First-principles data

a parallel bilayer of WSi2N4 sliding from AbBcBbA BcCaCcB to AbBcBbA CaAbAaC stacking, under a vertical pressure of 4 GPa, sites lettered from the bottom, anions in capitals; r2SCAN+rVV10 (remark: this method missed its lab check); width of a shear stacking boundary according to the Frenkel-Kontorova model 5.11 nm
amorphous 3:1:1 indium-gallium-zinc oxide, O atom (bonded to 2 In, 1 Ga and 1 Zn; 3.17 Å from the defect) at interstitial H (charge -1; as H on metal; nearest metals Zn at 1.6 Å, In at 2.0 Å, In at 2.7 Å, Ga at 3.1 Å and In at 3.4 Å); DFT-r2SCAN (remark: not checked against measurements; a learned potential made the glass; usually not the lowest form at this charge; without the cell's charged background, about 0.2 eV higher per unit of positive charge; with the core hole its sign may differ); O 1s BE shift (initial state only) vs. mean O BE of the defect-free film -0.14 eV; O 1s binding energy shift without final-state effects, relative to the same atom in the absence of the defect -0.06 eV
titanium silicon carbide [#194], Na_Si center; RPBE on r2SCAN geometries (remark: not checked against measurements); heat of solution of sodium (references: bulk Na and bulk Si) 2.84 eV
amorphous 10:1:1 indium-gallium-zinc oxide, O atom (bonded to 3 In; 3.15 Å from the defect) at an O vacancy (charge +2; the missing O was bonded to 4 In; nearest metals In at 2.2 Å, In at 2.4 Å, In at 2.7 Å, In at 2.8 Å and In at 3.5 Å); DFT-r2SCAN (remark: not checked against measurements; a learned potential made the glass; without the cell's charged background, about 0.2 eV higher per unit of positive charge; with the core hole its sign may differ); O 1s BE shift (initial state only) vs. mean O BE of the defect-free film -0.31 eV; O 1s binding energy shift without final-state effects, relative to the same atom in the absence of the defect 0.27 eV
zirconium disilicide [#63], Ge_Zr center; DFT-r2SCAN (remark: not checked against measurements); heat of solution of germanium (references: bulk Ge and bulk Zr) 4.65 eV
one-SH-one-H-per-dimer Ge(100)-(2×1) with all SH on the same side of the row, etch step (*Ge)2(*GeH)Ge(SH) + H2O(g) + H2O(g) → (*Ge)2(*GeH)Ge(OH) + H2O(g) + H2S(g) (H2O replacing SH, with a second H2O as the proton's relay), one Ge atom whose starting neighbours are S at 2.26, Ge at 2.45, Ge at 2.46 and Ge at 2.50 Å, A = 1.28 nm²; HSE06-D3(BJ)//r2SCAN+rVV10 (remark: not checked against measurements); co-adsorption energy of both molecules before reaction (negative if bound) -0.96 eV; ΔE_r from isolated reactants to desorbed products 0.63 eV; energy of the separated products relative to the separated reactants, at the most favourable site found 0.57 eV; ΔE_rxn (separated reactants → adsorbed products, before desorption) 0.28 eV; total desorption energy of both volatile products 0.35 eV
amorphous In-Ga-Zn oxide (In:Ga:Zn = 5:1:6), H atom (of a hydroxyl; nearest O at 0.967 and 2.63 Å; its O has Zn at 2.04 Å (which has 4 O), Ga at 2.15 Å (5 O), In at 2.31 Å (5 O)) at interstitial H (charge -1; as a hydroxyl; nearest metals Zn at 2.5 Å, Zn at 2.6 Å, Ga at 2.7 Å, In at 2.7 Å and In at 2.8 Å); LAK on r2SCAN geometries (remark: such values missed their lab check, which had only other elements; a learned potential made the glass; it may ionize in a larger cell; metals trap two of the electrons, and in HSE06 such forms are almost never as stable as charge +1; includes a lasting rearrangement of the glass); nuclear quadrupole coupling constant C_Q of ²H 0.296 MHz; η_Q 0.04
interstitial O close to the interface of Al2O3 on the As-terminated (001) surface of In0.5Ga0.5As, 2.9 Å into the amorphous Al2O3 from interface 1, the upper As-terminated (001) face of In0.5Ga0.5As against Al2O3, bonded to 3 Al at charge -2; HISS (remark: one site in one model; shallow levels aren't counted; includes a wider rearrangement of the stack; the defect moves or rebonds away from this site); charge state stable throughout the band gap of In0.5Ga0.5As -2 e
4H-silicon carbide, Ir_Si center, 4H polytype, charge 0, spin 1/2, on the hexagonal site of Si, about Cs symmetry, nucleus: C with 4 Si at 1.88 to 1.89 Å, 4.76 Å from the atom with the most spin, mean of 2 alike; PBEsol on HSE06 geometries; isotropic HFCC for ¹³C 20.0 MHz; dipolar ¹³C hyperfine coupling constant T (A∥ = a_iso + 2T) 1.59 MHz; net spin within the atom's Voronoi cell 0.018 electrons
indium nitride, C_N center, zero net charge, N↑ − N↓ = 1; r2SCAN + T-matrix (remark: not checked against measurements; leaves out scattering by the defect's spin or reorientation; rough, as its electronic state depends on the k-points; sensitive to a small gap between the defect's levels); lowest resonance frequency of phonon scattering from scattering phase shifts, sharp and broad resonances alike 5.4 THz
single scandium adatom on suspended monolayer GaSe without defects; HSE06+rVV10 on r2SCAN+rVV10 geometries (remark: not checked against measurements; a trap on the path costs more to leave); permeation barrier across the sheet, referenced to the landing site 0.61 eV
gaseous Mn(CF3)(CO)4, name: tetracarbonyl(trifluoromethyl)manganese; r2SCAN-D4//ωB97X-D3(BJ) (remark: not checked against measurements; a ground state's spin is unsure); adiabatic ionization energy 8.88 eV
monoclinic gallium(III) oxide, S_O-O_i associate, charge 0, at a 3-fold site of O, Cs symmetry, local vibrational mode: the only one, shared by the defect's O and S; PBEsol at r2SCAN's lattice (remark: its lab check passed, but had no case like this); harmonic frequency ω 1013 1/cm
titanium nitride [#225], vacancy-mediated Sb diffusion, substitutional on the Ti site, paired with V_Ti; DFT-r2SCAN (remark: not checked against measurements; activation energies built on it missed their lab check); E_m (3D) 3.76 eV; highest transition-state energy among the impurity hops, referenced to the ground-state impurity–vacancy complex 2.68 eV
TiO2 with an amorphous structure, reaction Ti-O + CH3OH → Ti-OCH3 + H-O of one molecule with one Ti-O bond, one representative bond, d(Ti–O) = 1.95 Å, forming ∠Ti–O–Ti = 107° and 135°, attacked Ti bound to 6 O, leaving O to 3 Ti; transition-state theory on r2SCAN+rVV10 (remark: not checked against measurements; a learned potential made the glass; other bonds change too; the search is unsure in glasses with a metal; rough, as the saddle's unstable mode wasn't resolved; the attacked bond doesn't fully break; a higher saddle may lie on the way; no tunnelling or back reaction); log₁₀ of the pseudo-first-order rate constant per bond in s⁻¹, in equilibrium with gas at 1 bar and 400 °C -26.5; log₁₀ of the pseudo-first-order rate constant per bond in s⁻¹, in equilibrium with gas at 1 bar and 900 °C -14.2
clean amorphous HfO2 surface, recoil ejection of Hf from the surface, one trajectory with 19.41 eV imparted along the outward normal to Hf lying 1.85 Å below the uppermost atom and held to the surface by 5 Hf-O bonds, 1.19 nm² surface cell at 0 K; r2SCAN molecular dynamics (remark: may be off, as the trajectory didn't conserve energy well; a learned potential made the glass); off-normal angle of the HfO2 trajectory as it gets clear of the surface 51 deg; E_∥ of HfO2 as it clears the surface 1.12 eV; rovibrational kinetic energy of HfO2 as it clears the surface 0.86 eV; total kinetic energy of the slab atoms at the moment the HfO2 comes clear 4.65 eV; maximum atomic displacement in the slab as the HfO2 clears the surface 0.69 Å
otherwise H-covered Si(111), band of the Ge-Cl stretch of Cl bonded to Ge (one mode per cell) at the reacting site before the step Cl* + H* → HCl(g) (at two neighbouring top atoms (Ge-Cl and Ge-H)), 1.2 nm² cell; r2SCAN+rVV10 (remark: not checked against measurements); IR intensity per cell with the field normal to the surface 15 km/mol
fragmentation of surface-bound Co(CO)4 into Co(CO)3 and CO adsorbates on Si-terminated CoSi2(111) after preadsorption of 8.1 × 10¹⁴ H atoms/cm², cell cross-section 1.12 nm^2; harmonic transition-state theory on rev-vdW-DF2 (remark: this method missed its lab check on clean surfaces' barriers; the layer has a lower arrangement that the search missed; may be too fast, as any rise to the separated fragments isn't counted); log10(k_1/s⁻¹), forward step, T = 200 °C 7.5; log10(k_1/s⁻¹), forward step, T = 300 °C 8.5; log10(k_1/s⁻¹), forward step, T = 400 °C 9.2; decadic logarithm of the reactive sticking coefficient at 300 °C in the absence of blocking by the layer 0.0
amorphous In-Zn oxide (In:Zn = 1:3), O atom (bonded to 4 Zn; 2.41 Å from the defect) at interstitial H (charge +1; as a hydroxyl; nearest metals Zn at 2.4 Å, Zn at 2.4 Å, Zn at 2.6 Å, Zn at 2.6 Å and In at 2.6 Å); DFT-r2SCAN (remark: such values missed their lab check; a learned potential made the glass); ¹⁷O quadrupole coupling constant (C_Q) -1.86 MHz; η_Q 0.73
(111) surface of CdF2, reaction Cd* + F* + SiI4(g) → CdI* + SiFI3(g) at a top Cd atom (originally bonded to 7 F), 1.50 nm^2 surface supercell; r2SCAN+rVV10 (remark: not checked against measurements); ligand-uptake reaction energy -1.79 eV
h-boron nitride [#194], C_N-O_N associate, at the measured lattice, charge +1, spin 1/2, about Cs symmetry, nucleus: B with 2 N at 1.43 Å and 1 C at 1.52 Å, 1.52 Å from the atom with the most spin; DD-PBE0 on HSE06 geometries; isotropic ¹¹B hyperfine coupling constant -19.1 MHz; ¹¹B anisotropic hyperfine constant b (A∥ = a + 2b) -1.71 MHz; ¹¹B quadrupolar coupling constant C_Q 4.12 MHz; net spin within the atom's Voronoi cell 0.025 electrons
pristine iridium (111) substrate, surface Ir atom (bonded to 9 Ir, and to C and Ir of the adsorbate; 0.3 Å above the adsorbate-free surface's top heavy atom) beside intact adsorbed (1,3-cyclohexadiene)(methylcyclopentadienyl)iridium, at a coverage of 0.98/nm²; r2SCAN+rVV10 (remark: partly dissociated, with a bond stretched by over 18%); minimum bond distance r_min(Ir–Ir) 2.70 Å; maximum bond distance r_max(Ir–Ir) 2.89 Å; Ir–C bond length to the adsorbate 2.16 Å; bond distance r(Ir–Ir) to the adsorbate 2.80 Å
N_C defect near the polar-face SiO2/4H-SiC interface, SiC side of interface 1 between Si-face 4H-SiC(0001) and SiO2, depth 6.4 Å, site with bonds to 4 Si; TASK (remark: one site in one model; shallow levels aren't counted); stable charge state across the 4H-SiC band gap 1 e
MgSiO3 with an amorphous structure, one Ne atom; transition-state theory on PBE0-D3(BJ) on r2SCAN+rVV10 geometries (remark: not checked against measurements; a learned potential made the glass; uncertain by an order of magnitude or more; a real film may be far more permeable; in some cells counted from a lower form of the glass); 5-cell median of log₁₀ permeability at 25 °C in the dilute limit, with permeability in mol·m/(m²·s·Pa) -43.2; 5-cell median of log₁₀ permeability at 200 °C in the dilute limit, with permeability in mol·m/(m²·s·Pa) -32.3; 5-cell median of log₁₀ permeability at 400 °C in the dilute limit, with permeability in mol·m/(m²·s·Pa) -26.8; 5-cell median of log₁₀ permeability at 900 °C in the dilute limit, with permeability in mol·m/(m²·s·Pa) -21.2